Formula; Case; Theory; Largest ∠Cl–Ta–Cl [°]
gaseous TaMeCl4; name: tetrachloro(methyl)tantalum; ωB97X-D3(BJ); 173
gaseous TaCl4Br⁻; doublet, anion of: bromotetrachlorotantalum; ωB97X-D3(BJ); 180
gaseous Ta(vinyl)Cl4⁻; doublet, anion of: tetrachloro(vinyl)tantalum; ωB97X-D3(BJ); 179